{"compound": "RaSr2O6", "space_group": "C2/c, No. 15", "method": "r²SCAN", "modulus of rigidity [GPa]": 34, "E-modulus [GPa]": 88}
{"compound": "Ta41Sb6Se10", "space_group": "C2, No. 5", "method": "r²SCAN", "modulus of rigidity [GPa]": 36, "E-modulus [GPa]": 97}
{"compound": "scandium aluminum oxide (ScAlO3)", "space_group": "C2/m, No. 12", "method": "r²SCAN", "modulus of rigidity [GPa]": 85, "E-modulus [GPa]": 219, "observed": "ScAlO3 (perovskite, Pnma): shear modulus = 140 GPa (isotropic aggregate value)"}
{"compound": "Mn5O8", "space_group": "P63mc", "method": "r2SCAN+U", "modulus of rigidity [GPa]": 51, "E-modulus [GPa]": 139}
{"compound": "vanadium oxide (V6O7)", "space_group": "R-3, No. 148", "method": "r²SCAN", "modulus of rigidity [GPa]": 95, "E-modulus [GPa]": 242}
{"compound": "hafnium tin oxide (HfSn2O6)", "space_group": "Cmmm, No. 65", "method": "r²SCAN", "modulus of rigidity [GPa]": 101, "E-modulus [GPa]": 262}
{"compound": "manganese tin antimonide (MnSnSb2)", "space_group": "I-42d, No. 122", "method": "r2SCAN+rVV10", "modulus of rigidity [GPa]": 16, "E-modulus [GPa]": 43}
{"compound": "intermetallic PtAg2", "space_group": "Cmcm, No. 63", "method": "r2SCAN+rVV10", "modulus of rigidity [GPa]": 45, "E-modulus [GPa]": 123}
{"compound": "barium tin germanide (Ba4SnGe)", "space_group": "P21/m, No. 11", "method": "r²SCAN", "modulus of rigidity [GPa]": 12, "E-modulus [GPa]": 30}
{"compound": "intermetallic ScTi6Ru7", "space_group": "R-3, No. 148", "method": "r²SCAN", "modulus of rigidity [GPa]": 110, "E-modulus [GPa]": 281}
{"compound": "CoGeO3", "space_group": "C2/c", "method": "r2SCAN+U", "modulus of rigidity [GPa]": 59, "E-modulus [GPa]": 156}
{"compound": "silver cadmium aluminum sulfide (AgCd2AlS4)", "space_group": "Pmn21, No. 31", "method": "r2SCAN+rVV10", "modulus of rigidity [GPa]": 18, "E-modulus [GPa]": 48}
{"compound": "manganese palladium germanide (Mn6Pd7Ge5)", "space_group": "Imm2, No. 44", "method": "r²SCAN", "modulus of rigidity [GPa]": 39, "E-modulus [GPa]": 105}
{"compound": "NaTa(BO3)2", "space_group": "R-3", "method": "r²SCAN", "modulus of rigidity [GPa]": 44, "E-modulus [GPa]": 108}
{"compound": "tantalum niobium carbide (TaNb2C2)", "space_group": "R-3m, No. 166", "method": "r²SCAN", "modulus of rigidity [GPa]": 147, "E-modulus [GPa]": 373}
{"compound": "CaSrBN2Cl", "space_group": "Pnma, No. 62", "method": "r²SCAN", "modulus of rigidity [GPa]": 30, "E-modulus [GPa]": 76}
{"compound": "VMoAl3Si", "space_group": "Pc", "method": "GGA-PBEsol", "modulus of rigidity [GPa]": 58, "E-modulus [GPa]": 154}
{"compound": "Ca5TeS4", "space_group": "R-3m, No. 166", "method": "r²SCAN", "modulus of rigidity [GPa]": 39, "E-modulus [GPa]": 95}
{"compound": "Ca4Si3B18", "space_group": "I-4m2, No. 119", "method": "r²SCAN", "modulus of rigidity [GPa]": 76, "E-modulus [GPa]": 191}
{"compound": "tantalum molybdenum carbide (Ta2MoC3)", "space_group": "I4/mmm, No. 139", "method": "r²SCAN", "modulus of rigidity [GPa]": 208, "E-modulus [GPa]": 518}
{"compound": "iron boride (FeB)", "space_group": "Cmcm, No. 63", "method": "r²SCAN", "modulus of rigidity [GPa]": 180, "E-modulus [GPa]": 437, "observed": "FeB (Pnma): Young's modulus = 343 GPa (298 K)"}
{"compound": "calcium lead copper fluoride (Ca8PbCu7F32)", "space_group": "Cmmm, No. 65", "method": "r2SCAN+U", "modulus of rigidity [GPa]": 35, "E-modulus [GPa]": 90}
{"compound": "IrOsSiP7", "space_group": "Pc, No. 7", "method": "r²SCAN", "modulus of rigidity [GPa]": 117, "E-modulus [GPa]": 284}
{"compound": "zirconium vanadium oxide (ZrV2O7)", "space_group": "Pa-3, No. 205", "method": "r²SCAN", "modulus of rigidity [GPa]": 32, "E-modulus [GPa]": 84}